Calculated properties

the RPA on a reaction (on r2SCAN's orbitals) predicts that YFe2Ge2 in I4/mmm has an energy released on reaction with solid S (RPA) of 2.31 eV per S atom.